Computed values

ordered Si0.5Sn0.5 (No. 194) by DFT-PBE (remark: doubtful) -> total-energy difference E − E_Cm 64.28 meV per atom